crystal & symmetry & case & theory & remark & E_surf [J/m2] \\
\hline
LiScMo3O8 & P6_3mc & (10-13) facet & r²SCAN+U & may be polar & 1.43 \\